First-principles data

1. monoclinic Zn6Ba3Si4TeO20 (No. 12): r²SCAN magnetic moment 0.0 μB/atom
2. tetragonal ZnPt4Mg3 (No. 123): r²SCAN magnetic moment 0.0 μB/atom
3. ErRhGe (Pnma): r²SCAN (remark: 4f moments left out) magnetic moment 0.0 μB/atom
4. tetragonal InPd2Ti2 (No. 127): GGA-PBE magnetic moment 0.0 μB/atom
5. cubic BiYbLaTe (No. 216): r2SCAN+rVV10 magnetic moment 0.0 μB/atom
6. tetragonal Fe2B (No. 140): r²SCAN magnetic moment 1.5 μB/atom [expt.: saturation moment per atom = 1.27 μB (extrapolated to 0 K)]
7. orthorhombic Nb2BaO3N (No. 25): r²SCAN magnetic moment 0.0 μB/atom
8. orthorhombic SnRbTeCl (No. 31): HSE magnetic moment 0.0 μB/atom
9. tetragonal CoMgSi (No. 129): r²SCAN magnetic moment 0.0 μB/atom
10. orthorhombic PtRuP (No. 62): r²SCAN magnetic moment 0.0 μB/atom
11. C15b Cu5Zr: r2SCAN+rVV10 magnetic moment 0.0 μB/atom
12. orthorhombic Cu5La (No. 63): r²SCAN magnetic moment 0.0 μB/atom
13. CsNa (Fd-3m): r2SCAN+rVV10 magnetic moment 0.0 μB/atom
14. orthorhombic ZnBaBr4 (No. 52): r2SCAN+rVV10 magnetic moment 0.0 μB/atom
15. tetragonal Ni2La2Si (No. 139): r²SCAN magnetic moment 0.0 μB/atom
16. trigonal Al2ErGe2 (No. 164): r²SCAN (remark: 4f moments left out) magnetic moment 0.0 μB/atom
17. trigonal La3Na3K2O7 (No. 156): r²SCAN magnetic moment 0.0 μB/atom
18. tetragonal AlInAg2Te4 (No. 82): r²SCAN magnetic moment 0.0 μB/atom
19. cubic IrCa (No. 221): GGA-PBE magnetic moment 0.0 μB/atom
20. trigonal ZnPb3Si5O14 (No. 150): r²SCAN magnetic moment 0.0 μB/atom
21. cubic PdAsS (No. 198): r²SCAN magnetic moment 0.0 μB/atom
22. rock-salt ScN (Fm-3m): GGA-PBE magnetic moment 0.0 μB/atom
23. monoclinic CrFeBa2O8 (No. 11): r2SCAN+U magnetic moment 0.0 μB/atom
24. cubic Al7Cu16Sm6 (No. 225): r²SCAN (remark: 4f moments left out) magnetic moment 0.0 μB/atom
25. LiPaN2 (Fm-3m): r2SCAN+rVV10 magnetic moment 0.0 μB/atom
26. Sr2ZrO4 (Cmce): r2SCAN+rVV10 magnetic moment 0.0 μB/atom
27. trigonal Re3W3Zr2Y (No. 164): r²SCAN magnetic moment 0.0 μB/atom
28. YOAt (C2/m): HSE06+D3 magnetic moment 0.0 μB/atom
29. orthorhombic Pd2BaSi (No. 59): GGA-PBEsol magnetic moment 0.0 μB/atom
30. cubic YOF (F-43m): r2SCAN+D4 magnetic moment 0.0 μB/atom
31. tetragonal WO5P (No. 85): r²SCAN magnetic moment 0.0 μB/atom
32. tetragonal SnZn2S4 (No. 121): r2SCAN+rVV10 magnetic moment 0.0 μB/atom